First-principles data

r2SCAN+rVV10 predicts that tetragonal AlInP₂ (112) [zincblende (110)]/cubic barium stannate (110), fit 3 has a work of separation of 1.61 J/m^2, a shortest nearest-neighbor distance across the interface of 1.80 Å and an interfacial dipole of 1.20 eV.

r2SCAN+rVV10 with HSE06 band edges gives hexagonal zirconium (0001) on cubic calcium sulfide (100) (remark: this method failed a lab check: a barrier's change between two metals on one substrate) an electron Schottky barrier of 0.636 eV and a hole Schottky barrier of 2.76 eV.